YMg$_5$Ag$_2$ in Immm, orthorhombic by r²SCAN => ratio of absorption cross-section to particle volume for a small sphere suspended in water at wavelengths of 400 to 700 nm 17 μm²/μm³, ratio of absorption cross-section to particle volume for a small sphere suspended in water at wavelengths of 700 to 1350 nm 4.3 μm²/μm³
CaRh$_2$Sb$_2$ in C2/m, monoclinic by r²SCAN => ratio of absorption cross-section to particle volume for a small sphere suspended in water at wavelengths of 400 to 700 nm 18 μm²/μm³, ratio of absorption cross-section to particle volume for a small sphere suspended in water at wavelengths of 700 to 1350 nm 7.4 μm²/μm³
AgAuZn in P6$_3$/mmc, hexagonal by r²SCAN => ratio of absorption cross-section to particle volume for a small sphere suspended in water at wavelengths of 400 to 700 nm 25 μm²/μm³, ratio of absorption cross-section to particle volume for a small sphere suspended in water at wavelengths of 700 to 1350 nm 1.5 μm²/μm³
LaIr6Ge4 in P-6m2 by r²SCAN => ratio of absorption cross-section to particle volume for a small sphere suspended in water at wavelengths of 400 to 700 nm 11 μm²/μm³, ratio of absorption cross-section to particle volume for a small sphere suspended in water at wavelengths of 700 to 1350 nm 4.7 μm²/μm³
Ca$_2$ScRh$_4$Sb$_3$ in P-4m2, tetragonal by r²SCAN => ratio of absorption cross-section to particle volume for a small sphere suspended in water at wavelengths of 400 to 700 nm 18 μm²/μm³, ratio of absorption cross-section to particle volume for a small sphere suspended in water at wavelengths of 700 to 1350 nm 7.4 μm²/μm³
Ir$_4$ZnAl$_3$ in R-3m, rhombohedral by r²SCAN => ratio of absorption cross-section to particle volume for a small sphere suspended in water at wavelengths of 400 to 700 nm 17 μm²/μm³, ratio of absorption cross-section to particle volume for a small sphere suspended in water at wavelengths of 700 to 1350 nm 8.2 μm²/μm³
Zr$_3$Pd$_2$PtZn$_3$ in P-62m, hexagonal by r²SCAN => ratio of absorption cross-section to particle volume for a small sphere suspended in water at wavelengths of 400 to 700 nm 15 μm²/μm³, ratio of absorption cross-section to particle volume for a small sphere suspended in water at wavelengths of 700 to 1350 nm 5.9 μm²/μm³
Ba$_2$Pt$_6$GaAs in R-3m, rhombohedral by r²SCAN => ratio of absorption cross-section to particle volume for a small sphere suspended in water at wavelengths of 400 to 700 nm 16 μm²/μm³, ratio of absorption cross-section to particle volume for a small sphere suspended in water at wavelengths of 700 to 1350 nm 5.7 μm²/μm³
CaRh$_4$Ge$_6$ in I-42m, tetragonal by r²SCAN => ratio of absorption cross-section to particle volume for a small sphere suspended in water at wavelengths of 400 to 700 nm 9.4 μm²/μm³, ratio of absorption cross-section to particle volume for a small sphere suspended in water at wavelengths of 700 to 1350 nm 4.3 μm²/μm³
AgGeTeS in Cm by r²SCAN+rVV10 => ratio of absorption cross-section to particle volume for a small sphere suspended in water at wavelengths of 400 to 700 nm 13 μm²/μm³, ratio of absorption cross-section to particle volume for a small sphere suspended in water at wavelengths of 700 to 1350 nm 4.0 μm²/μm³
La$_2$ScAgO in P4/mmm, tetragonal by r²SCAN => ratio of absorption cross-section to particle volume for a small sphere suspended in water at wavelengths of 400 to 700 nm 27 μm²/μm³, ratio of absorption cross-section to particle volume for a small sphere suspended in water at wavelengths of 700 to 1350 nm 6.6 μm²/μm³
VMnPtGa in F-43m, cubic by r²SCAN => ratio of absorption cross-section to particle volume for a small sphere suspended in water at wavelengths of 400 to 700 nm 11 μm²/μm³, ratio of absorption cross-section to particle volume for a small sphere suspended in water at wavelengths of 700 to 1350 nm 7.2 μm²/μm³
Ca5Pd6In in Immm by r²SCAN => ratio of absorption cross-section to particle volume for a small sphere suspended in water at wavelengths of 400 to 700 nm 38 μm²/μm³, ratio of absorption cross-section to particle volume for a small sphere suspended in water at wavelengths of 700 to 1350 nm 4.2 μm²/μm³
Ba$_{12}$In$_3$O$_4$ in Im-3, cubic by r²SCAN+rVV10 => ratio of absorption cross-section to particle volume for a small sphere suspended in water at wavelengths of 400 to 700 nm 28 μm²/μm³, ratio of absorption cross-section to particle volume for a small sphere suspended in water at wavelengths of 700 to 1350 nm 11 μm²/μm³
LaPtAl$_6$ in P4/mmm, tetragonal by r²SCAN => ratio of absorption cross-section to particle volume for a small sphere suspended in water at wavelengths of 400 to 700 nm 13 μm²/μm³, ratio of absorption cross-section to particle volume for a small sphere suspended in water at wavelengths of 700 to 1350 nm 5.0 μm²/μm³
LaPdBN in P4/nmm, tetragonal by r²SCAN => ratio of absorption cross-section to particle volume for a small sphere suspended in water at wavelengths of 400 to 700 nm 22 μm²/μm³, ratio of absorption cross-section to particle volume for a small sphere suspended in water at wavelengths of 700 to 1350 nm 13 μm²/μm³
La$_2$In in Cmcm, orthorhombic by r²SCAN => ratio of absorption cross-section to particle volume for a small sphere suspended in water at wavelengths of 400 to 700 nm 16 μm²/μm³, ratio of absorption cross-section to particle volume for a small sphere suspended in water at wavelengths of 700 to 1350 nm 4.4 μm²/μm³
Mg$_2$Pd$_4$AuBi in R-3m, rhombohedral by r²SCAN => ratio of absorption cross-section to particle volume for a small sphere suspended in water at wavelengths of 400 to 700 nm 23 μm²/μm³, ratio of absorption cross-section to particle volume for a small sphere suspended in water at wavelengths of 700 to 1350 nm 6.0 μm²/μm³
ZrPdZn$_2$ in Pmmn, orthorhombic by r²SCAN => ratio of absorption cross-section to particle volume for a small sphere suspended in water at wavelengths of 400 to 700 nm 16 μm²/μm³, ratio of absorption cross-section to particle volume for a small sphere suspended in water at wavelengths of 700 to 1350 nm 4.6 μm²/μm³
Ba$_2$ScTiS$_6$ in R-3m, rhombohedral by r²SCAN => ratio of absorption cross-section to particle volume for a small sphere suspended in water at wavelengths of 400 to 700 nm 14 μm²/μm³, ratio of absorption cross-section to particle volume for a small sphere suspended in water at wavelengths of 700 to 1350 nm 4.9 μm²/μm³
CaIrGe in P4/nmm, tetragonal by r²SCAN => ratio of absorption cross-section to particle volume for a small sphere suspended in water at wavelengths of 400 to 700 nm 19 μm²/μm³, ratio of absorption cross-section to particle volume for a small sphere suspended in water at wavelengths of 700 to 1350 nm 4.7 μm²/μm³
Ti$_8$RhCu$_3$ in P4/mmm, tetragonal by r²SCAN => ratio of absorption cross-section to particle volume for a small sphere suspended in water at wavelengths of 400 to 700 nm 15 μm²/μm³, ratio of absorption cross-section to particle volume for a small sphere suspended in water at wavelengths of 700 to 1350 nm 4.0 μm²/μm³
HfZr3Cu2 in P4mm by r²SCAN => ratio of absorption cross-section to particle volume for a small sphere suspended in water at wavelengths of 400 to 700 nm 13 μm²/μm³, ratio of absorption cross-section to particle volume for a small sphere suspended in water at wavelengths of 700 to 1350 nm 4.6 μm²/μm³
Ta3Nb2Fe2 in I4/mmm by r²SCAN => ratio of absorption cross-section to particle volume for a small sphere suspended in water at wavelengths of 400 to 700 nm 12 μm²/μm³, ratio of absorption cross-section to particle volume for a small sphere suspended in water at wavelengths of 700 to 1350 nm 3.4 μm²/μm³